Calculated properties

With VASP (PBEsol), we obtain for strained GaP:Be with N_Be = 1×10¹³ cm⁻³ and ε = +0.6% a binding energy of 43.0 meV, a rms radius of 2.59 nm and a freeze-out temperature of 49.7 K.
With VASP (PBEsol), we obtain for silicon doped with 3×10¹³ cm⁻³ of gallium at a strain of +0.52% a binding energy of 40.0 meV and a rms radius of 2.65 nm.
With effective-mass theory with HSE06 parameters and dopant level, we obtain for strained Si:Bi ([Bi] = 5×10¹⁶ cm⁻³, ε = −0.2%) a binding energy of 47.8 meV and a rms radius of 2.42 nm.
Calculations on InP containing 1.2×10¹⁵ zinc atoms per cm³ and subjected to +0.52% strain with effective-mass theory with HSE06 parameters and dopant level yield a binding energy of 36.8 meV and a rms radius of 2.73 nm.
Calculations on strained GaP:Mg with N_Mg = 4×10¹³ cm⁻³ and ε = +0.42% with effective-mass theory with HSE06 parameters and dopant level yield a binding energy of 45.4 meV and a rms radius of 2.49 nm.
With VASP (PBEsol), we obtain for silicon doped with 2×10¹³ cm⁻³ of aluminum at a strain of +0.3% a binding energy of 41.5 meV and a rms radius of 2.63 nm.
Calculations on GaAs with 1.1×10¹⁵ cm⁻³ Zn at +0.51% strain with VASP (r2SCAN) yield a binding energy of 21.9 meV, a rms radius of 4.30 nm and a freeze-out temperature of 52.1 K.
With effective-mass theory with HSE06 parameters and dopant level, we obtain for strained InP:Cd with N_Cd = 1×10¹³ cm⁻³ and ε = +0.5% a binding energy of 40.6 meV and a rms radius of 2.51 nm.
Calculations on GaAs with 1×10¹⁴ cm⁻³ Ge at +0.3% strain with effective-mass theory with HSE06 parameters and dopant level yield a binding energy of 29.2 meV and a rms radius of 3.41 nm.
With VASP (r2SCAN), we obtain for GaP containing 1×10¹⁷ Cd atoms/cm³ and strained by +0.45% a binding energy of 66.9 meV, a rms radius of 1.81 nm and a freeze-out temperature of 210 K.
With effective-mass theory with HSE06 parameters and dopant level, we obtain for P-doped SiC (3×10¹⁶ cm⁻³) under +0.6% strain a binding energy of 43.3 meV and a rms radius of 3.02 nm.
With effective-mass theory with HSE06 parameters and dopant level, we obtain for InP:C ([C] = 1.5×10¹⁴ cm⁻³, ε = +0.6%) a binding energy of 35.8 meV and a rms radius of 2.78 nm.
Calculations on GaP:Zn ([Zn] = 1×10¹⁴ cm⁻³, ε = +0.6%) with effective-mass theory with HSE06 parameters and dopant level yield a binding energy of 50.3 meV and a rms radius of 2.25 nm.